Calculations on Fe replacing Ti in anatase TiO2 (No. 141) (charge +1, spin 3/2, about D2d symmetry, nucleus: O with 3 Ti at 1.93 to 1.97 Å, 4.24 Å from the atom with the most spin, mean of 8 alike) with PBEsol on HSE06 geometries (remark: a lower, rearranged state exists) yield an isotropic ¹⁷O hyperfine constant A_iso of -0.14 MHz, a ¹⁷O anisotropic HFCC A_aniso (A∥ = A_iso + 2A_aniso) of -0.29 MHz, a ¹⁷O CQ of -0.85 MHz and an integrated spin magnetization in the atom's Voronoi volume of 0.004 electrons.
Calculations on a pair made of B replacing Si and an interstitial H atom in alpha-quartz SiO2 (No. 154) (charge -1, spin 1/2, about C1 symmetry, nucleus: O with 1 B at 1.47 Å and 1 Si at 1.58 Å, 2.21 Å from the atom with the most spin) with r2SCAN on HSE06 geometries (remark: this charge is never the stable one; in a test radical the isotropic part was over 25% off the all-electron value) yield an isotropic ¹⁷O hyperfine constant A_iso of -23.6 MHz and a ¹⁷O anisotropic HFCC A_aniso (A∥ = A_iso + 2A_aniso) of -8.12 MHz.
Calculations on a pair made of N replacing C and an interstitial O atom in 4H-SiC (4H polytype, charge 0, spin 1/2, on the quasi-cubic site of C, about Cs symmetry, nucleus: O with 1 C at 1.41 Å and 2 Si at 1.62 to 2.07 Å, part of the defect, 1.62 Å from the atom with the most spin) with PBEsol on HSE06 geometries (remark: this charge is never the stable one) yield an isotropic ¹⁷O hyperfine constant A_iso of -16.4 MHz, a ¹⁷O anisotropic HFCC A_aniso (A∥ = A_iso + 2A_aniso) of -0.15 MHz, a ¹⁷O CQ of -8.34 MHz and an integrated spin magnetization in the atom's Voronoi volume of 0.006 electrons.
With HSE, we obtain for Fe replacing Zn in wurtzite ZnO (charge +1, spin 5/2, about C3v symmetry, nucleus: O with 1 Fe at 1.90 Å and 3 Zn at 2.03 Å, 1.9 Å from the atom with the most spin, mean of 4 alike) an isotropic ¹⁷O hyperfine constant A_iso of -11.6 MHz, a ¹⁷O anisotropic HFCC A_aniso (A∥ = A_iso + 2A_aniso) of -2.10 MHz, a ¹⁷O CQ of -0.26 MHz, a η_EFG of 0.66, an integrated spin magnetization in the atom's Voronoi volume of 0.174 electrons and an atomic s spin population ρs (PAW sphere) of 0.007 electrons.
With HSE, we obtain for Si on Hf's site in HfSiO4 (I41/amd) (charge +2, spin 1, about C1 symmetry, nucleus: O with 1 Si at 1.67 Å and 1 Hf at 2.15 Å, 2.85 Å from the atom with the most spin) (remark: a lower, rearranged state exists) an isotropic ¹⁷O hyperfine constant A_iso of -24.5 MHz, a ¹⁷O anisotropic HFCC A_aniso (A∥ = A_iso + 2A_aniso) of -57.7 MHz, a ¹⁷O CQ of -12.5 MHz, a η_EFG of 0.65, an integrated spin magnetization in the atom's Voronoi volume of 0.746 electrons and an atomic s spin population ρs (PAW sphere) of 0.012 electrons.
Calculations on Al on Zr's site in HfZrO4 (Pc) (polar orthorhombic phase, Hf and Zr in alternate (001) planes, charge 0, spin 1/2, about C1 symmetry, nucleus: O with 2 Zr at 2.00 to 2.26 Å and 1 Hf at 2.13 Å, 2.68 Å from the atom with the most spin) with HSE (remark: a lower, rearranged state exists) yield an isotropic ¹⁷O hyperfine constant A_iso of -9.71 MHz, a ¹⁷O anisotropic HFCC A_aniso (A∥ = A_iso + 2A_aniso) of -9.00 MHz, a ¹⁷O CQ of 1.68 MHz, a η_EFG of 0.52, an integrated spin magnetization in the atom's Voronoi volume of 0.050 electrons and an atomic s spin population ρs (PAW sphere) of 0.002 electrons.
Calculations on C on Al's site next to a vacancy of Al in α-Al2O3 (R-3c) (charge +1, spin 3/2, about C1 symmetry, nucleus: O with 3 Al at 1.87 to 1.94 Å, 5.13 Å from the atom with the most spin, mean of 2 alike) with HSE (remark: a state with opposed spins is lower; the ground state is unsure) yield an isotropic ¹⁷O hyperfine constant A_iso of -16.3 MHz, a ¹⁷O anisotropic HFCC A_aniso (A∥ = A_iso + 2A_aniso) of -40.3 MHz, a ¹⁷O CQ of -13.1 MHz, a η_EFG of 0.20, an integrated spin magnetization in the atom's Voronoi volume of 0.779 electrons and an atomic s spin population ρs (PAW sphere) of 0.012 electrons.
Calculations on interstitial H next to interstitial H in Si2N2O (Cmc21) (charge +1, spin 1/2, about C1 symmetry, nucleus: O with 2 Si at 1.62 to 1.63 Å, 2.22 Å from the atom with the most spin) with HSE (remark: this charge is never the stable one) yield an isotropic ¹⁷O hyperfine constant A_iso of -28.5 MHz, a ¹⁷O anisotropic HFCC A_aniso (A∥ = A_iso + 2A_aniso) of -7.27 MHz, a ¹⁷O CQ of -5.28 MHz, a η_EFG of 0.03, an integrated spin magnetization in the atom's Voronoi volume of 0.039 electrons and an atomic s spin population ρs (PAW sphere) of 0.003 electrons.
Calculations on Mg replacing Ga in beta-Ga2O3 (No. 12) (charge +1, spin 1, on the Ga site with 6 O at a mean 2.00 Å, about C1 symmetry, nucleus: O with 3 Ga at 1.90 to 2.05 Å, 4.64 Å from the atom with the most spin) with r2SCAN on HSE06 geometries (remark: in a test radical the isotropic part was over 25% off the all-electron value) yield an isotropic ¹⁷O hyperfine constant A_iso of -38.1 MHz and a ¹⁷O anisotropic HFCC A_aniso (A∥ = A_iso + 2A_aniso) of -29.7 MHz.
With DD-PBE0 on HSE06 geometries, we obtain for Ge replacing Zr in monoclinic ZrO2 (charge +1, spin 1/2, about C1 symmetry, nucleus: O with 4 Zr at 2.15 to 2.29 Å, 2.53 Å from the atom with the most spin) an isotropic ¹⁷O hyperfine constant A_iso of -5.39 MHz, a ¹⁷O anisotropic HFCC A_aniso (A∥ = A_iso + 2A_aniso) of -4.27 MHz and an integrated spin magnetization in the atom's Voronoi volume of 0.022 electrons.
Calculations on Al on Ti's site in tetragonal SrTiO3 (I4/mcm) (charge +1, spin 1, about C1 symmetry, nucleus: O with 1 Al at 1.87 Å, 1 Ti at 2.04 Å and 4 Sr at 2.76 to 2.81 Å, 2.58 Å from the atom with the most spin) with DD-PBE0 on HSE06 geometries (remark: some of the distortion may be the host's own) yield an isotropic ¹⁷O hyperfine constant A_iso of -13.2 MHz, a ¹⁷O anisotropic HFCC A_aniso (A∥ = A_iso + 2A_aniso) of 10.2 MHz, a ¹⁷O CQ of -1.58 MHz and an integrated spin magnetization in the atom's Voronoi volume of 0.244 electrons.
Calculations on an interstitial C atom in m-HfO2 (charge +1, spin 1/2, about C1 symmetry, nucleus: O with 1 C at 1.42 Å and 3 Hf at 2.17 to 2.38 Å, 1.42 Å from the atom with the most spin) with HSE yield an isotropic ¹⁷O hyperfine constant A_iso of -17.9 MHz, a ¹⁷O anisotropic HFCC A_aniso (A∥ = A_iso + 2A_aniso) of -15.4 MHz, a ¹⁷O CQ of -6.97 MHz, a η_EFG of 0.54, an integrated spin magnetization in the atom's Voronoi volume of 0.091 electrons and an atomic s spin population ρs (PAW sphere) of 0.002 electrons.
With PBEsol on HSE06 geometries, we obtain for a pair made of N replacing O and the La vacancy in hexagonal La2O3 (No. 164) (charge +1, spin 1/2, on the O site with 4 La at a mean 2.39 Å, about C1 symmetry, nucleus: O with 1 N at 1.36 Å and 3 La at 2.59 to 2.67 Å, 1.36 Å from the atom with the most spin) an isotropic ¹⁷O hyperfine constant A_iso of -6.88 MHz, a ¹⁷O anisotropic HFCC A_aniso (A∥ = A_iso + 2A_aniso) of -28.0 MHz, a ¹⁷O CQ of -10.6 MHz and an integrated spin magnetization in the atom's Voronoi volume of 0.174 electrons.
Calculations on a pair made of Mg replacing Zn and a Zn-on-Ga antisite in ZnGaInO4 (No. 10) (Ga and Zn ordered in rows, charge 0, spin 1/2, about C1 symmetry, nucleus: O with 1 Ga at 1.94 Å, 1 Mg at 2.04 Å and 1 Zn at 2.08 Å, with the most spin) with DD-PBE0 on HSE06 geometries yield an isotropic ¹⁷O hyperfine constant A_iso of -50.2 MHz, a ¹⁷O anisotropic HFCC A_aniso (A∥ = A_iso + 2A_aniso) of -120 MHz, a ¹⁷O CQ of -12.8 MHz and an integrated spin magnetization in the atom's Voronoi volume of 0.785 electrons.
Calculations on Co replacing In in bixbyite In2O3 (charge +1, spin 1/2, on the In site with 6 O at a mean 2.18 Å, about S6 symmetry, nucleus: O with 4 In at 2.12 to 2.24 Å, 4.06 Å from the atom with the most spin, mean of 6 alike) with PBEsol on HSE06 geometries yield an isotropic ¹⁷O hyperfine constant A_iso of -1.10 MHz, a ¹⁷O anisotropic HFCC A_aniso (A∥ = A_iso + 2A_aniso) of -1.76 MHz, a ¹⁷O CQ of -1.44 MHz and an integrated spin magnetization in the atom's Voronoi volume of 0.010 electrons.
With PBEsol on HSE06 geometries, we obtain for N replacing O in α-quartz GeO2 (charge 0, spin 1/2, about C1 symmetry, nucleus: O with 2 Ge at 1.74 to 1.75 Å, 3.29 Å from the atom with the most spin) an isotropic ¹⁷O hyperfine constant A_iso of -3.02 MHz, a ¹⁷O anisotropic HFCC A_aniso (A∥ = A_iso + 2A_aniso) of -1.27 MHz, a ¹⁷O CQ of -7.29 MHz and an integrated spin magnetization in the atom's Voronoi volume of 0.008 electrons.
Calculations on N replacing O in zircon-type ZrSiO4 (charge 0, spin 1/2, about Cs symmetry, nucleus: O with 1 Si at 1.63 Å and 2 Zr at 2.13 to 2.27 Å, 3.07 Å from the atom with the most spin, mean of 2 alike) with HSE yield an isotropic ¹⁷O hyperfine constant A_iso of -1.70 MHz, a ¹⁷O anisotropic HFCC A_aniso (A∥ = A_iso + 2A_aniso) of -1.52 MHz, a ¹⁷O CQ of -2.70 MHz, a η_EFG of 0.80, an integrated spin magnetization in the atom's Voronoi volume of 0.009 electrons and a p-orbital spin population in the atom's PAW sphere of 0.007 electrons.
With HSE, we obtain for N replacing O in cassiterite (SnO2) (charge +3, spin 1, about C1 symmetry, nucleus: O with 1 N at 1.27 Å and 2 Sn at 2.30 to 2.31 Å, 1.27 Å from the atom with the most spin) (remark: this charge is never the stable one) an isotropic ¹⁷O hyperfine constant A_iso of -20.8 MHz, a ¹⁷O anisotropic HFCC A_aniso (A∥ = A_iso + 2A_aniso) of 20.5 MHz, a ¹⁷O CQ of -8.46 MHz, a η_EFG of 0.09, an integrated spin magnetization in the atom's Voronoi volume of 0.450 electrons and an atomic s spin population ρs (PAW sphere) of 0.007 electrons.
With PBEsol on HSE06 geometries, we obtain for P on O's site in MgO (Fm-3m) (charge +1, spin 1, about D3d symmetry, nucleus: O with 6 Mg at 2.08 to 2.10 Å, 5.95 Å from the atom with the most spin, mean of 6 alike) an isotropic ¹⁷O hyperfine constant A_iso of -0.43 MHz, a ¹⁷O anisotropic HFCC A_aniso (A∥ = A_iso + 2A_aniso) of -0.45 MHz, a ¹⁷O CQ of 0.06 MHz and an integrated spin magnetization in the atom's Voronoi volume of 0.005 electrons.